Calculations on PtTaSi in F-43m, No. 216 with RPA@r²SCAN yield a ΔH<sub>f</sub> of -0.3 eV per atom.

Calculations on ordered Sn<sub>2.5</sub>Si<sub>0.5</sub>C<sub>2</sub> in Cm, No. 8 (P = 8 GPa) with PBEsol yield an average DOS within approximately ±0.2 eV of the Fermi level of 0.320 states/eV per atom.

Calculations on HgZn<sub>2</sub>Co<sub>3</sub>Zr<sub>3</sub> in Amm2, No. 38 ((001) biaxial strain, ε = -3%) with PBEsol yield a V/N of 15 Å3/atom.

With LDA, we obtain for C6H2B2Cl2Se4 in P-1 (-3% biaxial strain in the (001) plane, other dimensions held) (remark: doubtful) a directionally averaged hole effective mass (harmonic mean) of 2.203 m0.